1. hexagonal LiYGa4 [#187], negative charge carriers (e⁻): r2SCAN with spin–orbit coupling (remark: The undoped crystal's own electrons and holes change the coefficient by 10 μV/K or more up to 10²⁰ per cm³ at 300 K, up to 10²¹ at 600 K and up to 10²¹ at 900 K, and the second set's often at heavier doping and lower temperature too. Those values hang on the overlap, and on giving electrons and holes the same relaxation time. r2SCAN can close a real gap. HSE06 gives these bands no gap) highest power factor over relaxation time (300 K) 12 ×10¹⁰ W/(m K² s), highest power factor over relaxation time (600 K) 35 ×10¹⁰ W/(m K² s), highest power factor over relaxation time (900 K) 57 ×10¹⁰ W/(m K² s)
2. monoclinic Sn2SeS3 [#8], negative charge carriers (e⁻): HSE06 with spin–orbit coupling highest power factor over relaxation time (300 K) 15 ×10¹⁰ W/(m K² s), highest power factor over relaxation time (600 K) 41 ×10¹⁰ W/(m K² s), highest power factor over relaxation time (900 K) 70 ×10¹⁰ W/(m K² s)